Calculated properties

With PBEsol, we obtain for the α-Fe(111) surface (10.6-Å-thick slab) a density of states within about 0.2 eV of the Fermi energy of 1.192 states/eV per atom, a spin polarization near E_F of 11.92 % and a largest single-site spin moment (m_max) of 2.753 μ_B.